Compound & Space group & Theory & Result \\
\hline
Co2InSc3 & P4/mmm, No. 123 & r2SCAN meta-GGA & on-site magnetic moment m_Co 1.42 Bohr magnetons; on-site magnetic moment m_In 0.03 Bohr magnetons \\
SrPH & P21/m & r2SCAN meta-GGA & formation enthalpy -0.90 eV per atom \\
BaNbF7 & P21/m & r2SCAN meta-GGA & stiffness coefficient c46 -7.3 GPa \\
tellurantimony (antimony tritelluride) & - & GW (G0W0@HSE06) & calculated direct gap Eg^dir 0.50 eV; QP renormalization factor Z_VBM 0.77; spectral weight of the quasiparticle peak at the CBM 0.78 \\